| compound | symmetry | case | method | formation energy [eV] |
|---|---|---|---|---|
| BaSn2 | No. 164 | neutral vacant tin site (Va_Sn), Sn-rich | DFT-r2SCAN | 1.19 |